Simulation summary

Q: What does DD-PBE0 on HSE06 geometries give for C on N's site next to N on O's site in Si2N2O in Cmc21 (charge +1, spin 1/2, about C1 symmetry, nucleus: O with 2 Si at 1.61 to 1.62 Å, 4.95 Å from the atom with the most spin)?
A: The isotropic ¹⁷O hyperfine coupling a is -1.01 MHz, the axial ¹⁷O hyperfine coupling b (A∥ = a + 2b) is -0.18 MHz, the quadrupole coupling eQVzz/h of ¹⁷O is -5.34 MHz and the net spin on the atom (in its Voronoi cell) is 0.001 electrons.

Q: What does ωB97M-V/SMD//B3LYP-D4 give for H2O2/NH3 oxidation of the Ge-Ge bond in Ge(GeH3)2(OH)-GeH3, a cluster model of germanium, in water (3 extra explicit H2O, preassociated etchant at 1 mol/L, multistep oxidation) (remark: this method missed its lab check)?
A: The Gibbs energy of the reactant complex relative to the separated reactants (25 °C) is 17.2 kJ/mol, the Gibbs energy of the intermediate relative to the separated reactants (adduct, 25 °C) is 38.7 kJ/mol, the Gibbs energy of the second transition state relative to the separated reactants (Ge-O forms, Ge-Ge breaks, O-O breaks and H transfer, 25 °C) is 108.3 kJ/mol and the Gibbs energy of the product complex relative to the separated reactants (25 °C) is -345.6 kJ/mol.

Q: What does r2SCAN molecular dynamics give for one impact of a neutral 5 eV Cl atom on amorphous SiO2 slab bearing 1.4 free OH groups per square nanometer (incident along the normal, aimed at a point 0.1 Å from the highest Si atom, on a line that passes 1.28 Å from O at the top and 1.96 Å from H 0.1 Å above the top, slab at 0 K, depths below the host's highest atom, negative above it) (remark: one trajectory, not a mean; a learned potential made the glass)?
A: The distance from the projectile to its nearest atom (at 118.3 fs) is 2.40 Å, the distance from the projectile to its nearest atom (at 158.6 fs) is 2.17 Å, the distance from the projectile to its nearest atom (at 239.6 fs) is 2.60 Å, the distance from the projectile to its nearest atom (at 280.1 fs) is 2.44 Å, the distance from the projectile to its nearest atom (at 320.6 fs) is 2.66 Å and the distance from the projectile to its nearest atom (at 401.6 fs) is 2.87 Å.

Task: estimate the DFT (r2SCAN) result for wurtzite AlN with Mg and Hf substituting for 25% and 25% of all cations, respectively, and occupying entire [0001] cation columns (Al24Mg12Hf12N48 periodic cell, no epitaxial constraint, relaxed lattice).
Answer: longitudinal sound speed along c at open circuit 6.93 km/s

Task: estimate the r2SCAN+rVV10 result for the band of the rock of CH3 bonded to Al (the higher in wavenumber of 2 such; 2 modes per cell) at the reacting site after the step O-H* + AlMe3 → O-AlMe2* + CH4 on amorphous InGaZnO4 with 6.9 OH per nm² (1.2 nm² cell) (remark: not checked against measurements; one small patch, and a learned potential made the glass; the product may have lower forms).
Answer: infrared intensity (per cell, field normal to the surface) 24 km/mol

Task: estimate the rev-vdW-DF2 result for solid Fe(C6H8P)(C5H5) (C6H8P has SMILES PCc1cc[cH-]c1) (4 formula units per primitive cell of the P21/c molecular crystal) (remark: this method missed its lab check on differences between like compounds).
Answer: change in zero-point energy on sublimation -2.6 kJ/mol

Task: estimate the r2SCAN+rVV10 result for PH3 on the fluorinated (0001) surface of wurtzite ZnO, bridging F density 5.6 nm⁻² (molecular adsorption, coverage 0.92 nm⁻²) (remark: not checked against measurements; the slab has an unscreened polarization field; a bond of the surface opens).
Answer: adsorption energy (negative if bound) -0.91 eV

Q: What does LAK on r2SCAN geometries give for an H atom (neighbours Ga at 1.61 Å (which has 3 O), Ga at 1.95 Å (4 O); nearest O at 2.58 and 2.63 Å) at an O vacancy holding one H (charge +1; as H on metal; the missing O was bonded to 3 Ga; nearest metals Ga at 1.7 Å, Ga at 2.1 Å, Ga at 3.0 Å, Ga at 3.0 Å and Zn at 3.1 Å) in amorphous gallium-zinc oxide (2:1 Ga:Zn) (remark: such values missed their lab check, which had only other elements; a learned potential made the glass)?
A: The quadrupole coupling C_Q of ²H is 0.068 MHz and the field-gradient asymmetry η is 0.28.

Q: What does hybrid DFT (HSE06) give for the Be-Ge pair (Be_Ga–Ge_Ga) in β-gallium sesquioxide in C2/m (charge +1, spin 1/2, on the Ga site with 4 O at a mean 1.84 Å and the Ga site with 4 O at a mean 1.84 Å, about C1 symmetry, nucleus: Ga with 6 O at 1.91 to 2.12 Å, 2.12 Å from the atom with the most spin) (remark: the isotropic part lacks core polarization)?
A: The isotropic ⁶⁹Ga hyperfine coupling a is -43.4 MHz and the axial ⁶⁹Ga hyperfine coupling b (A∥ = a + 2b) is -0.72 MHz.

Task: estimate the optB88-vdW//rev-vdW-DF2 result for Al(CH3O) on the Al-terminated (110) surface of D0₂₃ ZrAl3 (remark: the same calculation in rev-vdW-DF2 missed its lab check).
Answer: formation energy (against Al(s), CH4(g), H2O(g) and H2(g)) -0.31 eV

Task: estimate the optB86b-vdW on r2SCAN geometries result for Ag diffusing by the vacancy mechanism in ZrC (zirconium(IV) carbide) in Fm-3m (substituting for C, as a complex with a vacant C site) (remark: the same calculation in r2SCAN missed its lab check).
Answer: activation energy of diffusion at a fixed vacancy concentration 3.23 eV

Q: What does RPBE//r2SCAN+rVV10 give for the removal of one surface atom as CF(g) on initially bare diamond(100), with symmetric dimers (2×1), after adsorbing 7.9 HF per nm² (1.01 nm² cell) (remark: not checked against measurements; an upper bound; r2SCAN+rVV10's magnetism here may be an artefact)?
A: The removal energy (at the easiest site found, with any ligands taken from the surface) is 8.24 eV.